DFT results

compound & space group & method & average volume per atom [Å³ per atom] \\
\hline
rhombohedral scandium indium gallium oxide ScInGa$_2$O$_6$ & R3, no. 146 & DFT (PBEsol) & 10.8 \\